Simulation summary

## amorphous InGaZnO$_{4}$ quenched at 3 K/ps, mean spectrum of 8 random O atoms, defect-free, quenched sample 1, 1 eV broadening, energy scale calibrated to ZnO's measured peak
LAK with a full core hole on r²SCAN geometries results
remark: not checked against measurements; a learned potential made the glass
O K-edge XAS cross section at the maximum of the sole peak: 0.96 Mb